DFT results

Calculations on the Nb(N(CH₃)₂)4 surface species on the Si-terminated (101̄2) face of NbSi₂ with rev-vdW-DF2 (remark: this method missed its lab check) yield a formation energy referenced to solid Nb and gas-phase CH₄, NH₃ and H₂ of 5.03 eV.

With HSE, we obtain for Mn on Hf's site in HfZrO4 [Pc] (an ordered alloy, in its lowest form at each charge) (remark: the supercell may bias an open shell's anisotropy; not checked against measurements) a lowest eigenvalue of the elastic dipole tensor in charge state -2, with the Fermi level at the VBM (positive for lattice expansion) of 1.8 eV, an intermediate principal double-force moment of the defect (elastic dipole, positive = expansive), charge -2, Fermi level at the top of the valence band of 8.7 eV and a maximum eigenvalue of the elastic dipole tensor Pij for q = -2 and EF = E_VBM (positive = expansive) of 9.4 eV.

With r2SCAN on r2SCAN+rVV10 geometries, we obtain for an S atom (bonded to 2 C, and to Mo of the surface) of intact adsorbed thiophene on Mo(110), with half a layer of O in threefold hollows (2×1) (coverage 0.89 per nm²) a Bader effective charge of sulfur in the ground state of 0.16 e, a final-state Bader charge of S, including the core-hole charge of -0.06 e and a ΔN_Bader of the adsorbate (core-hole state minus ground state, overestimates charge transfer) of 0.51.

Calculations on interstitial H near the interface of amorphous HfO2 on amorphous SiO2 (4.0 Å into the amorphous SiO2 from interface 2, bonded to 1 O at charge +1, bonded to 1 Si at charge -1) with HISS (remark: one site in one model; a metastable level in HSE06; its depth differs with its charge; the same calculation in HSE06 missed its lab check) yield an ε(+1/0) − E_VBM, a-HfO₂ of 5.24 eV.

With ωB97M-V/SMD//B3LYP-D4, we obtain for the first intermediate in the aqueous cleavage of the Si-O bond of Si(OH)3-OAl(OH)3⁻ (a cluster model of a silicate of Al) by HF2⁻ (3 further explicit waters, etchant at 1 mol/L, associative path; at this point: adduct) (remark: continuum solvation is poor at so high a charge) a Si–O(leaving group) Wiberg bond index of 0.74, a q_IAO(central Si) of 1.89 e, an IAO charge on the leaving O of -1.08 e and a WBI of the newly formed Si–F bond of 0.42.

Calculations on the vacancy complexed with a F interstitial defect (V_Si–Fᵢ) in Si (total spin moment of 0 μB in the +1 charge state and 1 μB in the 0 charge state) with DD-r2SCAN yield a configuration coordinate displacement ΔQ for the +1/0 transition of 4.42 amu^½ Å and a max. atomic displacement, +1/0 of 0.43 Å.

With rev-vdW-DF2, we obtain for monoclinic F₄MoO [P2₁/c, monoclinic] (remark: has imaginary modes) a closest F–F separation of 2.538 Å, a d_min(F-Mo) of 1.840 Å, a d_min(F-O) of 2.703 Å, a d_min(Mo-O) of 1.661 Å and a closest O–O separation of 2.997 Å.

With LC-ωPBE-D3(BJ)/SMD//B3LYP-D4 with no outer waters, we obtain for the aqueous conversion of [Ca(NH2OH)(H2O)7]²⁺ (square antiprismatic, singlet, ligand bound by 1 O on N, protonated at amine N) to [Ca(NH2OH)(H2O)8]²⁺ (tricapped trigonal prismatic, singlet, ligand bound by 1 amine N, protonated at O on N) (balanced by liquid water; ligand, in any protonation state: hydroxylamine) (remark: not checked against measurements) a standard Gibbs free energy change at 25 °C of 19.2 kJ/mol.